DFT results

1. LiFrPo(1 0 0) surface (P4/nmm), 12.9 Å thick: HSE06 hybrid DFT mean NN distance 3.165 Å, film thickness measured between the outermost atomic centers 10.88 Å, shortest interatomic distance 2.834 Å